[HSE06] wurtzite GaN, Sn_Ga–Fe_Ga complex, charge +1, spin 5/2, about Cs symmetry, nucleus: Ga with 4 N at 1.94 to 1.95 Å, 3.17 Å from the atom with the most spin, mean of 2 alike: ⁶⁹Ga nuclear quadrupole coupling eQV_zz/h = 3.47 MHz, η_EFG = 0.84, net unpaired spin inside the atomic Voronoi polyhedron = 0.009 electrons, site-projected net spin of s character (PAW sphere) = 0.002 electrons, local p-channel spin population (PAW-sphere projection) = 0.004 electrons, atomic d spin population ρ_d (PAW sphere) = 0.004 electrons
[r2SCAN] near-interface N vacancy in Si3N4/GaN(1-100), in the GaN, 0.5 Å away from interface 2, site bonded to 3 gallium and 1 silicon atoms (remark: one site in one model; a metastable level in HSE06; includes a wider rearrangement of the stack; not converged with the cell's size; the same calculation in HSE06 missed its lab check): (+2/+1) charge transition level above the VBM of GaN = 0.36 eV
[a mean-field microkinetic model on r²SCAN+rVV10//rev-vdW-DF2 (worse than guessing on published processes)] two-step thermal ALD of NiSi (Ni(TMEDA)Cl2 pulse, then SiH4 pulse) on Ni/Si-terminated NiSi(010) in the b < a < c axis setting, doses: 10 Pa for 2 s then 100 Pa for 10 s, with 5 s purges, tmeda: tetramethylethylenediamine (remark: this model missed its lab check; growth from the precursor alone may be false; the model has no sink for the precursor's carbon, so any that stays limits growth; no sign that the precursor is stable; some by-products' volatility is assumed; the precursor may be bound too weakly, as this method favours another spin; saturation is unsure, as dense layers rebuild the surface; a dose's limit may be the assumed depth at some temperatures; near this end, the deposit may be partly another silicide or the metal): atomic layer deposition window, upper temperature (scanned 50–400 °C) = 50 °C
[rev-vdW-DF2] the reaction AlH(CH3)2* → Al(CH3)2* + H* on Al-terminated RuAl(100) precovered with 3.1 (Cp) per nm², 1.61 nm² cell (remark: this method puts whole depositions too far uphill; an adsorbed state may be short-lived): Δ_rE for separately adsorbed species = -0.06 eV
[r2SCAN] H_i in a-SnO2, q = -1, H–Sn = 1.70 Å, nearest O at 2.29 Å from H (remark: a learned potential made the glass; this method's wavenumbers just missed their lab check): frequency of the highest harmonic H mode = 1961 1/cm, q_Bader(H) = -0.26 e
[DD-r²SCAN] alpha-Al2O3 (No. 167), V_O–Ge_Al complex, net magnetization 0 μB (q = -1), 1 μB (q = -2): (−1/−2) double acceptor level above the valence band = 7.38 eV, (−1/−2) double acceptor level below the conduction band = 2.76 eV
[HSE06-D3(BJ)//r²SCAN+rVV10] β-Si3N4(0001) with 6.0 NH2 and 6.0 NH per nm², reaction Ta-N-H* + AlMe3 → Ta-N-AlMe2* + CH4 (next cycle's ligand exchange; following N-H* + TaCl5 → N-TaCl4* + HCl and then N-TaCl4* + NH3 → N-TaCl3(NH2)* + HCl and then N-TaCl3(NH2)* + NH3 → N-TaCl2(NH2)2* + HCl and then N-TaCl2(NH2)2* + NH3 → N-TaCl(NH2)3* + HCl and then N-TaCl(NH2)3* + NH3 → N-Ta(NH2)4* + HCl; the grafted Ta is bonded to one NH of the surface), 1.50 nm² cell: computed E_gap (thin slab, incl. surface states, before reaction) = 4.10 eV, pre-reaction HOMO level of the slab relative to E_vac = -4.96 eV, vacuum-aligned lowest empty level of the slab before the surface reaction = -0.86 eV, computed thin-slab band gap with surface states for the product surface after any gaseous product has desorbed = 4.22 eV, highest occupied level of the slab relative to the vacuum level after the reaction and removal of any gaseous product = -5.79 eV, energy of the slab's lowest unoccupied state relative to the vacuum level after reaction and removal of any gas-phase product = -1.57 eV
[r2SCAN] amorphous mixed oxide of indium, gallium and zinc in the atomic proportions 1:1:4, O atom (bonded to 1 Ga and 3 Zn; 3.27 Å from the defect) at interstitial H (charge -1; as H on metal; nearest metals Zn at 1.6 Å, Ga at 2.2 Å, Ga at 2.6 Å, Ga at 3.0 Å and Zn at 3.1 Å) (remark: not checked against measurements; a learned potential made the glass; usually not the lowest form at this charge; includes a lasting rearrangement of the glass; without the cell's charged background, about 0.2 eV higher per unit of positive charge; with the core hole its sign may differ): initial-state O 1s binding energy relative to the average for oxygen in the defect-free film = 0.08 eV, initial-state O 1s core-level shift (CLS) from the same atom's binding energy in the pristine structure = 0.11 eV
[r2SCAN] monoclinic ZrO2, N_O–Ca_Zr complex, charge +3, on the O site with 3 Zr at 2.05 to 2.16 Å, atom: O with 1 N at 1.26 Å, 1 Ca at 2.30 Å and 1 Zr at 2.31 Å, 1.3 Å from the defect: ground-state Bader charge of O = -0.70 e
[r²SCAN-D4/SMD//B3LYP-D4] reaction of HF with Y(OH)2(H2O)–OY(OH)2(H2O) (model compound for Y2O3) that cleaves the Y–O linkage in aqueous solution, explicit solvation by 3 further H2O, 1 mol dm⁻³ etchant, mechanism in which the metal first coordinates the new ligand (remark: this method missed its lab check; the metal has fewer neighbors than in many solids, so may react far more easily than its film; the metal may hold too few waters; ωB97M-V's barriers on metals are below measured ones; forms with a further bridge, which can be much lower, were left out): Gibbs free energy of activation ΔG‡ at 25 °C for the greatest climb from the reactants or any previously reached minimum = 35.9 kJ/mol, log10 of the pseudo-first-order Eyring rate constant per bond in s⁻¹ at 25 °C and 1 mol/L etchant = 6.5
[optB88-vdW//rev-vdW-DF2] CHCHCHCHCCHCH* → CHCHCCHCH* + C2H2* on Rh(100) (remark: the same calculation in rev-vdW-DF2 missed its lab check): activation barrier relative to the adsorbed reactant = 0.93 eV
[RPBE] Ag adatom on bare NiAl(110) (remark: the same calculation in r2SCAN+rVV10 missed its lab check on metal adatoms): energy of adsorption from the free atom (negative for stable adsorption) = -1.966 eV
[DD-RSH-CAM] rhombohedral AlF3, Nb_Al center (remark: less sure for a partly filled d or f shell; the host's gap may be too wide): (+2/+1) double donor level above the valence band = 6.17 eV, (+2/+1) double donor level below the conduction band = 9.35 eV, (+1/0) donor level above the valence band = 8.78 eV, donor ionization energy (+1/0) = 6.75 eV, acceptor ionization energy (0/−1) = 12.04 eV, (0/−1) acceptor level below the conduction band = 3.49 eV
[r2SCAN] Al-doped Σ5 (310)[001] symmetric tilt grain boundary in bcc W, substitutional at W site, 3.15 solute atoms/nm²: shortest Al–W interatomic distance = 2.57 Å, Bader charge of the Al solute = 1.59 e, normal expansion relative to the clean grain boundary = -0.04 Å
[harmonic transition-state theory on rev-vdW-DF2] reaction Hf(NH)Br* + H* → Hf(NH)* + HBr* on the Hf/N-terminated HfN(100) surface (remark: this method missed its lab check on barriers; freeing the products takes more than this barrier; probably too high; only an estimate, as no saddle converged; a reactant or product has no intact minimum): log10 k_fwd (s⁻¹ per site, unit coverages) at 200 °C = -22.8, log10 k_fwd (s⁻¹ per site, unit coverages) at 300 °C = -16.2, log10 k_fwd (s⁻¹ per site, unit coverages) at 400 °C = -11.6
[LAK on r²SCAN geometries] amorphous In-Ga-Zn oxide (In:Ga:Zn = 3:1:1), O atom (bonded to 1 In and 2 Ga at 1.88 to 2.17 Å), defect-free, quenched sample 5 (remark: such values missed their lab check; a learned potential made the glass): nuclear quadrupole coupling constant C_Q of ¹⁷O = 4.93 MHz